DFT results

At the r²SCAN+rVV10 level, amorphous Si82Zr18 oxynitride with 67% N (remark: a learned potential made the glass; this method failed its lab check; its conductivities tend to be low) shows a 100 K thermal conductivity by the Allen-Feldman (AF) method of 0.423 W/m-K, a 150 K thermal conductivity by the Allen-Feldman (AF) method of 0.651 W/m-K, a 200 K thermal conductivity by the Allen-Feldman (AF) method of 0.827 W/m-K, a 250 K thermal conductivity by the Allen-Feldman (AF) method of 0.960 W/m-K, a 400 K thermal conductivity by the Allen-Feldman (AF) method of 1.20 W/m-K and a 500 K thermal conductivity by the Allen-Feldman (AF) method of 1.28 W/m-K.
According to r²SCAN+rVV10, amorphous Sb35Se38Te27 (remark: a learned potential made the glass; this method failed its lab check; its conductivities tend to be low) has a 100 K thermal conductivity by the Allen-Feldman (AF) method of 0.154 W/m-K, a 150 K thermal conductivity by the Allen-Feldman (AF) method of 0.162 W/m-K, a 200 K thermal conductivity by the Allen-Feldman (AF) method of 0.165 W/m-K, a 250 K thermal conductivity by the Allen-Feldman (AF) method of 0.167 W/m-K, a 400 K thermal conductivity by the Allen-Feldman (AF) method of 0.168 W/m-K and a 500 K thermal conductivity by the Allen-Feldman (AF) method of 0.169 W/m-K.
At the r²SCAN+rVV10 level, (HfO2)0.621(Y2O3)0.193(Al2O3)0.186 glass (remark: a learned potential made the glass; this method failed its lab check; its conductivities tend to be low) shows a 600 K thermal conductivity by the Allen-Feldman (AF) method of 1.00 W/m-K.
According to r²SCAN with HSE06's shift, Ge21Se46S33 glass (remark: a learned potential made the glass; this method failed a lab check: Tauc gap, between like materials) has a calculated Tauc gap of 1.971 eV.